Calculated properties

formula	space group	method	result	measured
beta-tin-type InSb	I-4m2	PBE	density 6.933 g/cm³; mean distance to the nearest neighbour 3.089 Å; lattice constant a 5.971 Å; lattice constant c 3.179 Å; shortest distance from In to another atom 3.089 Å	InSb (F-43m): density 5.775 g/cm³ (298 K)
NaScZr$_2$O$_6$	I-42m	PBE	density 4.481 g/cm³; mean distance to the nearest neighbour 2.164 Å; lattice constant a 5.566 Å; lattice constant c 8.288 Å; mean distance from the Zr site to its 6 nearest neighbours 2.095 Å	-
TiYO$_3$	P3m1	PBE	density 5.063 g/cm³; mean distance to the nearest neighbour 2.129 Å; lattice constant a 3.482 Å; lattice constant c 5.769 Å; mean distance from the Ti site to its 7 nearest neighbours 2.257 Å	-
KLaZr$_2$O$_6$	Amm2	PBE	density 5.224 g/cm³; mean distance to the nearest neighbour 2.195 Å; lattice constant a 8.380 Å; lattice constant b 5.855 Å; lattice constant c 5.915 Å; mean distance from the Zr site to its 6 nearest neighbours 2.101 Å	-